Computed values

## amorphous SiO2 with 4.1 Si-CH3 per nm², S atom (in a molecule with no bond to the surface; bonded to H and C) of intact adsorbed PhSH, coverage 0.69 per nm²
r²SCAN on r²SCAN+rVV10 geometries results
remark: one small patch, and a learned potential made the glass
ground-state q_Bader(S): 0.07 e
Bader atomic charge q(S) in the core-hole final state, hole charge counted: 0.00 e
ΔN_Bader of the adsorbate (core-hole state minus ground state, overestimates charge transfer): 0.07

## gas-phase dissociative electron attachment e⁻ + MgH(NMe2) → MgH⁻ + NMe2
B2GP-PLYP-D3(BJ)//ωB97X-D3(BJ) results
remark: not checked against measurements
thermochemical onset at 0 K: 2.22 eV

## Ga substituting for Ag at the Σ5 (310)[001] symmetric tilt grain boundary in fcc Ag, one Ga atom per 0.27 nm² of boundary, pulled along its normal at 0 K with the lateral lattice held, 40-site bicrystal 4.1 Å across at its narrowest with boundaries 13 Å apart, strain counted from the clean bicrystal's length
DFT-r2SCAN results
distance between the Ag-Ag neighbours that the load stretches most (at the highest stress): 4.58 Å
radius of the largest void, to the nearest nucleus (at the highest stress): 2.5 Å
largest lateral slip between neighbouring atoms (at the highest stress): 0.2 Å

## reaction NH3* + Cl* → NH2* + HCl* on Si-terminated ZrSi2(021) (axes c < a < b)
rev-vdW-DF2 results
remark: this method missed its lab check
Ea relative to separately adsorbed reactants: 1.26 eV

## NiSi2 in Fm-3m, (111) surface, fluorite-type structure, 15.5 Å slab, relaxed in the 1×1 cell, cut between atomic planes 1.55 Å apart, with Si outermost on both sides, for the Ni atom 0.71 Å below the outermost atom
DFT-r2SCAN results
vertical shift from the bulk lattice site (positive towards the vacuum): -0.03 Å
in-plane displacement from the bulk position: 0.00 Å
Bader effective charge Q: -0.97 e
minimum Ni-Si distance: 2.289 Å

## gas-phase dissociation AlF3(SMe2)⁺ (in loosely held pieces) → AlF2(SMe2)⁺ + F
ωB97M-V//ωB97X-D3(BJ) results
remark: not checked against measurements
reaction energy for dissociation at 0 K: 3.54 eV

## surface reaction SiHF3_ads → SiF3_ads + H_ads on tetragonal MoSi2(110) terminated by both Mo and Si atoms
RPBE//rev-vdW-DF2 results
remark: it probably has a faster way to split; DFT didn't follow the whole path; an earlier saddle may be higher
forward activation barrier from the adsorbed reactant: 1.06 eV
transition-state level on the energy profile, with the gas-phase reactant as zero: 0.55 eV

## C2H6 adsorbed on Ru/Si-terminated CsCl-type RuSi(110)
detailed balance with unit sticking on rev-vdW-DF2 results
remark: this method missed its lab check on binding energies
log10 of the thermal desorption rate constant k_des in s⁻¹ at 200 °C: 11.9
log10 of the thermal desorption rate constant k_des in s⁻¹ at 300 °C: 12.2
log10 of the thermal desorption rate constant k_des in s⁻¹ at 400 °C: 12.4

## clean AlN (10-10) facet, reaction SiH4(g) → SiH3* + H* (dissociative adsorption; SiH3 goes to the N atom and H to the Al atom) at two bonded surface atoms (bare Al and bare N), surface supercell of 1.23 nm²
transition-state theory on HSE06-D3(BJ)//r²SCAN+rVV10 results
remark: r2SCAN+rVV10 missed its lab check on barriers
log10 r (r in s⁻¹ per free site), from the gas phase at 1 Torr and 1350 °C: 4.6
log10 r (r in s⁻¹ per free site), from the gas phase at 1 Torr and 1600 °C: 4.4

## amorphous Ga-Zn-O with Ga:Zn = 1:1, Zn atom (bonded to 5 O; 3.78 Å from the defect) at interstitial H (charge -1; as H on metal; nearest metals Zn at 1.7 Å, Zn at 1.9 Å, Ga at 2.4 Å, Ga at 3.2 Å and Zn at 3.3 Å)
DFT-r2SCAN results
remark: not checked against measurements; a learned potential made the glass; usually not the lowest form at this charge; without the cell's charged background, about 0.2 eV higher per unit of positive charge; with the core hole its sign may differ
initial-state contribution to the Zn 1s binding energy shift from the average over Zn atoms in the defect-free film: -0.07 eV
ΔEB(Zn 1s, initial state) with respect to the same site in the defect-free cell: -0.02 eV

## gas-phase reaction AuMe3(PMe3) + H2O → AuMe2(OH)(PMe3) + CH4
transition-state theory on ωB97M-V//PBE0-D3(BJ) results
remark: not checked against measurements; the barrier from the reactants' complex may be much higher
log10 k_eff (s⁻¹) per molecule at 100 Pa co-reactant pressure and 200 °C: -12.1
log10 k_eff (s⁻¹) per molecule at 100 Pa co-reactant pressure and 300 °C: -9.5
log10 k_eff (s⁻¹) per molecule at 100 Pa co-reactant pressure and 400 °C: -7.7

## Sr-doped antipolar orthorhombic Pbca Hf0.5Zr0.5O2 with 9.38% Sr on the cation sites and 4.69% charge-compensating O vacancies on the O sites, fully relaxed, single Zr15Hf14Sr3O61 SQS
HSE06 on r²SCAN+rVV10 geometries results
remark: not checked against measurements
HOMO energy relative to the polar Pca2_1 phase, anion-aligned: -0.14 eV
anion-aligned conduction band edge, with the polar Pca21 phase's conduction band edge as zero: 0.19 eV

## TiCl4 on the bare Cu2O(111) surface, molecular adsorbate, areal density 0.81 nm⁻²
r²SCAN+rVV10 results
remark: distant slab atoms move, so it may depend on the cell's size; the surface is metastable, as it has a lower form
surface deformation energy: 1.33 eV
adsorbate strain energy (distortion/interaction analysis): 1.68 eV
interaction energy of the deformed adsorbate and surface: -6.09 eV
nonlocal vdW term of the adsorption energy: -0.52 eV
zero-point vibrational energy difference upon adsorption: 0.02 eV
highest adsorbate harmonic frequency: 552 1/cm

## gaseous ZnMe2(PMe3), name: dimethyl(trimethylphosphine)zinc
r²SCAN-D4//ωB97X-D3(BJ) results
remark: not checked against measurements
vertical ionization potential: 7.75 eV
AIE: 6.93 eV

## reaction Ir(hfac)(CO)2* + O* → Ir(CO)2* + CF3C(O)2CHC(CF3)O* on Ir(111), hfac: hexafluoroacetylacetonate
optB88-vdW//rev-vdW-DF2 results
remark: this method puts whole depositions too far uphill
ΔE of reaction with adsorbates at infinite separation: 0.31 eV

## m-HfO2, N at the O position (NO), threefold-coordinated O site, -1 charge state, free-carrier scattering neglected, defect concentration 1×10²⁰ cm⁻³, directionally averaged
r²SCAN + T-matrix and Boltzmann transport results
remark: this method missed its lab check on dopants that give free carriers; the defect's scattering is probably a little low; the host's anharmonic force constants fit less well than usual
lattice thermal conductivity κL at room temperature including only the force-constant perturbation of the defect: 12.7 W/mK